Computed values

Crystal  Space group  Case  Method  Ionisation energy [eV]
monoclinic GeSi$_2$Se$_6$  C2/c, no. 15  (20-1) facet  r²SCAN+rVV10  6.1